Relaxed structures from a DFT study of Ga on Si's site at the Si core of the 90° Shockley partial in SiC (F-43m)

They can include metastable forms and reference structures, such as a clean host or a free molecule. Learned potentials proposed many of the starting structures, and made any amorphous part.

The defect in the dipole's cell (C288GaSi287, charge +2, net moment 1 μB), relaxed in r2SCAN:
576
Lattice="15.0888 -15.1411 0.0158 16.9147 15.1411 -0.0209 0 0 12.3218" pbc="T T T"
C 15.716 -12.928 0.012
Si 17.46 -12.282 0.015
C 12.056 -10.42 0.012
C 17.397 -10.397 0.01
Si 13.837 -9.783 0.011
C 8.443 -7.889 0.019
C 13.824 -7.887 0.007
Si 10.241 -7.255 0.007
Si 15.607 -7.257 0.005
C 20.927 -5.374 0.004
Si 22.701 -4.781 0.02
Si 6.609 -4.703 0.015
C 22.754 -2.898 0.021
C 27.85 -2.917 0.007
C 6.551 -2.8 0.011
Si 2.888 -2.199 0.015
C 2.64 -0.309 0.035
Si 0.821 0.322 0.006
Si 6.086 0.39 0.015
C 27.271 2.154 0.006
Si 29.046 2.824 -0.005
C 18.148 4.733 -0.002
C 23.548 4.678 0.029
C 12.846 4.753 -0.001
Si 25.352 5.322 0.006
Si 14.624 5.375 -0.003
Si 19.949 5.354 0.003
C 9.341 7.247 -0.004
C 14.631 7.25 0.003
C 19.967 7.253 0.002
Si 11.105 7.858 0.017
Si 16.401 7.886 -0.002
Si 21.758 7.883 0.008
C 11.084 9.717 0.045
C 16.367 9.773 -0.004
C 21.739 9.79 -0.001
Si 12.831 10.357 0.004
Si 18.133 10.408 -0.006
C 18.043 12.298 -0.013
Si 14.476 12.906 -0.017
Si 23.544 2.753 0.064
Si 24.526 -2.322 0.169
C 25.059 -0.5 0.605
C 26.594 -0.495 1.316
Ga 8.513 0.504 1.435
C 13.058 -12.939 1.548
C 20.033 -10.361 1.535
Si 16.505 -9.771 1.549
C 11.131 -7.895 1.549
C 16.492 -7.885 1.545
C 21.775 -7.87 1.539
Si 12.929 -7.263 1.548
Si 23.546 -7.284 1.549
Si 18.26 -7.248 1.544
C 12.965 -5.357 1.545
C 18.291 -5.367 1.54
Si 9.364 -4.686 1.518
Si 14.772 -4.737 1.542
Si 20.066 -4.749 1.543
C 20.147 -2.866 1.536
C 9.401 -2.753 1.468
C 14.873 -2.84 1.539
Si 11.289 -2.191 1.512
Si 16.694 -2.209 1.533
C 22.169 -0.381 1.486
C 11.594 -0.29 1.53
C 16.924 -0.32 1.518
Si 13.466 0.35 1.53
Si 18.758 0.312 1.493
Si 30.181 0.31 1.513
C 3.269 2.231 1.538
C 13.618 2.223 1.531
C 18.952 2.199 1.524
C 8.418 2.421 1.508
Si 20.793 2.803 1.531
Si 4.982 2.916 1.525
Si 10.172 2.948 1.549
Si 15.418 2.855 1.533
C 15.485 4.736 1.537
C 20.843 4.707 1.541
C 26.244 4.66 1.54
C 10.218 4.792 1.534
Si 6.692 5.421 1.513
Si 11.983 5.387 1.544
Si 17.273 5.37 1.537
C 17.289 7.258 1.539
Si 13.749 7.875 1.545
Si 19.073 7.89 1.54
C 13.718 9.749 1.547
C 19.047 9.788 1.537
Si 15.467 10.395 1.536
Si 20.828 10.427 1.538
C 15.379 12.28 1.524
Si 17.118 12.928 1.525
C 16.903 14.82 1.521
Si 14.817 -12.297 1.552
C 14.741 -10.409 1.55
Si 11.132 -9.813 1.553
Si 7.544 -7.245 1.561
C 23.543 -5.44 1.557
C 7.55 -5.309 1.552
Si 25.294 -4.834 1.624
C 3.844 -2.81 1.559
Si 21.925 -2.27 1.55
Si 26.969 -2.329 1.554
Si 5.631 -2.154 1.573
C 5.385 -0.254 1.61
Si 3.493 0.351 1.563
Si 26.271 2.721 1.552
Si 22.653 5.322 1.567
C 11.989 7.244 1.554
C 22.666 7.247 1.55
C 25.266 -2.993 1.714
C 24.383 2.105 1.656
Si 23.92 0.231 1.867
C 29.287 -0.338 3.012
Si 21.339 0.269 3.015
Si 27.406 0.262 2.963
Si 7.561 2.999 3.048
C 15.722 -12.928 3.092
Si 17.465 -12.283 3.096
C 12.053 -10.428 3.09
C 17.397 -10.401 3.089
Si 13.834 -9.787 3.089
Si 19.147 -9.753 3.085
C 8.442 -7.893 3.098
C 13.824 -7.891 3.086
C 19.132 -7.884 3.083
Si 15.607 -7.259 3.084
Si 20.893 -7.263 3.082
Si 10.237 -7.248 3.087
C 15.645 -5.367 3.08
C 20.903 -5.41 3.083
C 10.257 -5.317 3.077
Si 22.67 -4.84 3.09
Si 6.654 -4.657 3.099
Si 12.076 -4.717 3.082
Si 17.431 -4.736 3.079
C 22.676 -3.016 3.086
C 27.854 -2.903 3.101
C 12.149 -2.804 3.078
C 17.531 -2.848 3.074
C 6.657 -2.682 3.104
Si 2.88 -2.201 3.092
Si 14.01 -2.206 3.076
Si 19.325 -2.222 3.073
Si 8.599 -2.15 3.065
C 2.653 -0.306 3.092
C 9.121 -0.347 3.083
C 14.243 -0.314 3.078
C 19.539 -0.335 3.05
Si 0.834 0.324 3.074
Si 16.089 0.326 3.064
Si 10.833 0.357 3.111
C 11.002 2.235 3.068
C 16.268 2.21 3.068
C 21.654 2.155 3.093
C 27.246 2.16 3.065
C 5.821 2.361 3.084
Si 18.082 2.842 3.067
Si 29.035 2.814 3.062
Si 12.778 2.863 3.077
C 12.84 4.736 3.081
C 18.152 4.734 3.075
C 23.544 4.677 3.129
C 7.569 4.836 3.063
Si 25.352 5.318 3.088
Si 9.337 5.413 3.073
Si 14.616 5.367 3.08
Si 19.954 5.356 3.08
C 14.629 7.245 3.083
C 9.339 7.259 3.08
C 19.976 7.262 3.08
Si 11.109 7.854 3.1
Si 16.398 7.884 3.08
Si 21.771 7.897 3.086
C 11.094 9.702 3.127
C 16.365 9.771 3.076
C 21.766 9.824 3.079
Si 12.831 10.36 3.093
Si 18.13 10.406 3.075
C 18.038 12.297 3.066
Si 14.471 12.916 3.056
Si 6.015 0.52 3.221
Si 23.533 2.753 3.185
Si 24.358 -2.346 3.266
C 23.843 -0.513 3.73
Si 8.119 0.522 4.329
C 22.302 -0.501 4.401
C 26.738 -0.382 4.547
C 13.043 -12.942 4.624
Si 14.81 -12.303 4.63
C 14.736 -10.413 4.63
C 20.027 -10.355 4.638
Si 11.151 -9.791 4.631
Si 16.502 -9.774 4.629
C 11.141 -7.883 4.625
C 16.489 -7.888 4.625
C 21.774 -7.864 4.627
Si 12.935 -7.257 4.623
Si 18.257 -7.252 4.623
Si 23.546 -7.274 4.637
Si 7.543 -7.248 4.64
C 12.97 -5.355 4.617
C 18.286 -5.373 4.621
C 23.545 -5.424 4.643
C 7.551 -5.314 4.639
Si 20.06 -4.762 4.621
Si 9.367 -4.696 4.637
Si 14.773 -4.736 4.618
C 20.134 -2.889 4.616
C 3.82 -2.831 4.629
C 9.408 -2.774 4.647
C 14.875 -2.841 4.611
Si 21.907 -2.327 4.608
Si 26.964 -2.272 4.631
Si 5.589 -2.161 4.636
Si 11.292 -2.178 4.646
Si 16.693 -2.207 4.611
C 16.915 -0.319 4.604
Si 13.444 0.343 4.635
Si 18.734 0.317 4.593
Si 30.159 0.307 4.571
C 3.257 2.231 4.629
C 13.626 2.22 4.614
C 18.939 2.204 4.611
C 8.428 2.333 4.572
Si 20.772 2.818 4.617
Si 26.341 2.801 4.638
Si 4.971 2.924 4.631
Si 10.181 2.921 4.598
Si 15.421 2.852 4.612
C 15.488 4.735 4.617
C 20.835 4.717 4.625
C 26.28 4.705 4.623
C 10.211 4.775 4.608
Si 22.646 5.334 4.649
Si 6.689 5.426 4.607
Si 11.98 5.38 4.622
Si 17.274 5.367 4.617
C 11.987 7.238 4.636
C 17.289 7.255 4.619
C 22.663 7.253 4.632
Si 13.749 7.871 4.625
Si 19.071 7.885 4.62
C 13.72 9.742 4.626
C 19.042 9.78 4.615
Si 15.467 10.397 4.615
Si 20.82 10.416 4.617
C 15.377 12.285 4.602
Si 17.118 12.93 4.603
C 16.902 14.822 4.585
Si 25.303 -4.822 4.682
C 25.281 -2.973 4.738
C 5.206 -0.285 4.695
C 11.592 -0.281 4.675
Si 3.432 0.343 4.654
C 24.557 2.139 4.741
Si 24.99 0.257 4.953
C 7.861 -0.291 6.033
Si 21.511 0.26 6.043
Si 8.335 -2.171 6.118
Si 19.335 -2.219 6.147
C 19.624 -0.336 6.094
C 29.369 -0.341 6.128
Si 16.093 0.324 6.143
Si 27.572 0.261 6.082
C 21.685 2.157 6.134
Si 7.577 2.955 6.116
C 7.574 4.801 6.137
Si 9.339 5.4 6.148
C 18.04 12.298 6.148
Si 14.477 12.906 6.144
C 15.712 -12.928 6.173
Si 17.455 -12.281 6.178
C 12.056 -10.421 6.173
C 17.394 -10.396 6.171
Si 13.837 -9.784 6.171
Si 19.141 -9.734 6.168
C 8.444 -7.891 6.18
C 13.824 -7.887 6.166
C 19.135 -7.864 6.165
Si 10.243 -7.26 6.169
Si 15.607 -7.257 6.165
Si 20.902 -7.241 6.165
C 15.643 -5.364 6.16
C 20.926 -5.372 6.166
C 10.276 -5.347 6.16
Si 22.7 -4.78 6.181
Si 6.605 -4.708 6.176
Si 12.091 -4.732 6.16
Si 17.431 -4.734 6.159
C 22.754 -2.897 6.182
C 27.85 -2.917 6.168
C 6.536 -2.806 6.175
C 12.193 -2.832 6.154
C 17.533 -2.843 6.153
Si 2.882 -2.2 6.176
Si 14.032 -2.207 6.154
C 2.633 -0.31 6.195
C 14.286 -0.318 6.15
Si 0.817 0.322 6.166
Si 6.042 0.382 6.209
Si 10.96 0.507 6.236
C 16.27 2.211 6.152
C 27.271 2.154 6.167
C 5.871 2.264 6.158
C 11.049 2.338 6.15
Si 18.078 2.845 6.15
Si 23.544 2.752 6.225
Si 29.047 2.824 6.156
Si 12.822 2.904 6.153
C 18.149 4.733 6.158
C 23.547 4.678 6.19
C 12.858 4.762 6.162
Si 25.352 5.321 6.167
Si 14.628 5.38 6.159
Si 19.95 5.353 6.164
C 9.339 7.247 6.157
C 14.635 7.254 6.164
C 19.967 7.252 6.163
Si 11.104 7.858 6.178
Si 16.402 7.888 6.159
Si 21.757 7.881 6.169
C 11.084 9.717 6.207
C 16.367 9.774 6.157
C 21.736 9.787 6.16
Si 12.831 10.357 6.165
Si 18.132 10.407 6.155
Si 24.526 -2.322 6.33
C 25.059 -0.5 6.767
Si 8.747 0.525 7.415
C 26.594 -0.495 7.477
C 9.415 -2.749 7.624
C 22.168 -0.38 7.646
C 8.439 2.326 7.646
C 13.057 -12.939 7.71
Si 14.816 -12.298 7.715
C 14.739 -10.409 7.711
C 20.028 -10.36 7.696
Si 11.133 -9.816 7.715
Si 16.503 -9.771 7.711
C 11.133 -7.899 7.71
C 16.49 -7.884 7.706
C 21.773 -7.872 7.7
Si 12.931 -7.266 7.708
Si 23.544 -7.285 7.71
Si 7.546 -7.244 7.722
Si 18.259 -7.246 7.705
C 12.969 -5.362 7.704
C 18.29 -5.365 7.701
C 23.543 -5.441 7.718
C 7.553 -5.307 7.712
Si 9.37 -4.687 7.676
Si 14.774 -4.738 7.701
Si 20.065 -4.746 7.704
C 20.146 -2.864 7.696
C 3.835 -2.815 7.721
C 14.878 -2.841 7.698
Si 21.924 -2.269 7.711
Si 26.969 -2.329 7.715
Si 5.615 -2.153 7.736
Si 11.324 -2.18 7.675
Si 16.698 -2.207 7.692
C 11.712 -0.302 7.713
C 16.933 -0.319 7.675
Si 3.478 0.347 7.732
Si 13.496 0.34 7.691
Si 18.762 0.313 7.652
Si 30.181 0.309 7.674
C 3.261 2.23 7.7
C 13.637 2.221 7.692
C 18.954 2.2 7.684
Si 26.271 2.721 7.713
Si 20.794 2.804 7.691
Si 4.973 2.917 7.687
Si 15.425 2.855 7.693
Si 10.195 2.956 7.69
C 15.491 4.737 7.699
C 20.844 4.708 7.702
C 26.244 4.659 7.701
C 10.214 4.795 7.697
Si 22.654 5.323 7.728
Si 6.688 5.418 7.674
Si 11.986 5.387 7.702
Si 17.275 5.37 7.698
C 11.988 7.244 7.715
C 22.668 7.248 7.711
C 17.291 7.259 7.7
Si 13.749 7.876 7.706
Si 19.073 7.889 7.701
C 13.717 9.75 7.708
C 19.046 9.786 7.698
Si 15.467 10.396 7.697
Si 20.825 10.425 7.699
C 15.378 12.28 7.686
Si 17.117 12.928 7.687
C 16.902 14.82 7.683
Si 25.293 -4.834 7.785
C 5.34 -0.26 7.785
C 24.383 2.105 7.817
C 25.266 -2.994 7.875
Si 23.92 0.231 8.028
C 9.118 -0.285 9.075
Si 27.406 0.262 9.124
Si 19.144 -9.752 9.246
C 13.824 -7.892 9.248
C 19.13 -7.883 9.244
Si 15.607 -7.259 9.246
Si 20.891 -7.263 9.241
Si 10.239 -7.249 9.246
C 15.645 -5.367 9.242
C 20.902 -5.409 9.243
C 10.262 -5.319 9.234
Si 12.083 -4.724 9.24
Si 17.431 -4.735 9.241
C 22.676 -3.016 9.247
C 12.166 -2.816 9.238
C 17.531 -2.846 9.236
Si 14.025 -2.207 9.237
Si 19.325 -2.221 9.234
Si 8.602 -2.128 9.196
C 14.285 -0.316 9.24
C 19.54 -0.333 9.213
C 29.286 -0.339 9.174
Si 0.831 0.323 9.239
Si 16.109 0.326 9.228
Si 21.339 0.27 9.177
Si 10.872 0.358 9.224
C 11.012 2.238 9.217
C 16.275 2.211 9.232
C 27.246 2.159 9.226
C 5.82 2.356 9.234
Si 18.086 2.843 9.229
Si 29.035 2.813 9.224
Si 12.788 2.865 9.227
Si 7.562 2.975 9.193
C 12.843 4.737 9.239
C 18.155 4.735 9.236
C 7.574 4.817 9.206
Si 25.352 5.318 9.249
Si 9.337 5.412 9.232
Si 14.619 5.368 9.238
Si 19.956 5.357 9.242
C 14.629 7.245 9.243
C 9.338 7.258 9.242
C 19.977 7.263 9.241
Si 16.398 7.884 9.24
Si 21.773 7.899 9.247
C 16.365 9.77 9.237
C 21.768 9.826 9.239
Si 18.129 10.405 9.236
C 18.037 12.296 9.228
Si 14.471 12.915 9.218
C 15.72 -12.928 9.254
Si 17.464 -12.283 9.259
C 12.053 -10.429 9.252
C 17.395 -10.401 9.251
Si 13.834 -9.788 9.25
C 8.443 -7.892 9.259
Si 22.669 -4.84 9.251
Si 6.657 -4.652 9.257
C 27.853 -2.903 9.263
C 6.66 -2.673 9.257
Si 2.877 -2.201 9.255
C 2.645 -0.308 9.261
C 21.654 2.156 9.255
Si 23.533 2.754 9.346
C 23.545 4.677 9.29
Si 11.108 7.853 9.26
C 11.093 9.701 9.289
Si 12.83 10.36 9.254
Si 24.358 -2.346 9.427
Si 6.022 0.512 9.367
C 23.843 -0.513 9.891
Si 8.137 0.532 10.406
C 22.302 -0.501 10.563
C 26.737 -0.382 10.709
Si 30.159 0.307 10.734
C 8.425 2.34 10.715
Si 10.17 2.919 10.736
C 16.9 14.822 10.75
C 13.043 -12.942 10.786
Si 14.81 -12.303 10.792
C 14.736 -10.412 10.792
C 20.03 -10.357 10.795
Si 11.151 -9.791 10.793
Si 16.502 -9.774 10.791
C 11.141 -7.881 10.787
C 16.488 -7.888 10.787
C 21.775 -7.867 10.781
Si 12.935 -7.258 10.786
Si 18.257 -7.252 10.784
Si 23.546 -7.274 10.797
Si 7.545 -7.244 10.8
C 12.971 -5.357 10.78
C 18.286 -5.373 10.782
C 23.545 -5.424 10.804
C 7.555 -5.308 10.797
Si 20.06 -4.762 10.782
Si 25.303 -4.822 10.843
Si 9.371 -4.69 10.784
Si 14.775 -4.737 10.781
C 20.133 -2.889 10.778
C 3.826 -2.829 10.789
C 9.421 -2.758 10.779
C 14.878 -2.841 10.777
Si 21.907 -2.326 10.77
Si 26.963 -2.272 10.792
Si 5.597 -2.156 10.796
Si 11.301 -2.197 10.792
Si 16.696 -2.207 10.776
C 11.606 -0.298 10.79
C 16.921 -0.318 10.773
Si 3.442 0.342 10.816
Si 13.48 0.344 10.775
Si 18.738 0.317 10.758
C 3.262 2.23 10.789
C 13.623 2.221 10.774
C 18.94 2.205 10.774
Si 20.774 2.819 10.78
Si 26.341 2.801 10.799
Si 4.976 2.921 10.786
Si 15.424 2.854 10.772
C 15.487 4.735 10.778
C 20.836 4.719 10.787
C 26.28 4.705 10.784
C 10.211 4.771 10.767
Si 22.647 5.335 10.81
Si 6.691 5.421 10.758
Si 11.978 5.378 10.778
Si 17.275 5.367 10.777
C 11.986 7.237 10.796
C 17.289 7.256 10.779
C 22.665 7.255 10.792
Si 13.748 7.87 10.785
Si 19.072 7.886 10.781
C 13.72 9.741 10.787
C 19.044 9.781 10.775
Si 15.466 10.396 10.776
Si 20.822 10.419 10.777
C 15.377 12.285 10.764
Si 17.118 12.93 10.766
C 25.28 -2.973 10.899
C 5.218 -0.282 10.853
C 24.558 2.139 10.902
Si 24.99 0.257 11.114
C 7.987 -0.309 12.079
Si 21.512 0.26 12.206
Si 27.571 0.261 12.243
Si 19.145 -9.736 12.327
C 19.137 -7.865 12.325
Si 20.904 -7.244 12.323
C 15.643 -5.365 12.323
C 10.272 -5.339 12.318
Si 12.089 -4.732 12.322
Si 17.432 -4.735 12.322
C 12.185 -2.829 12.317
C 17.534 -2.844 12.317
Si 8.356 -2.164 12.257
Si 14.028 -2.211 12.318
Si 19.336 -2.219 12.31
C 14.268 -0.317 12.317
C 19.625 -0.337 12.259
C 29.368 -0.342 12.289
Si 16.089 0.324 12.309
Si 11.073 0.503 12.31
C 16.265 2.21 12.314
C 21.686 2.157 12.296
C 5.882 2.267 12.312
C 11.007 2.304 12.306
Si 18.077 2.844 12.312
Si 12.812 2.897 12.312
Si 7.583 2.969 12.278
C 7.573 4.814 12.288
Si 9.34 5.399 12.308
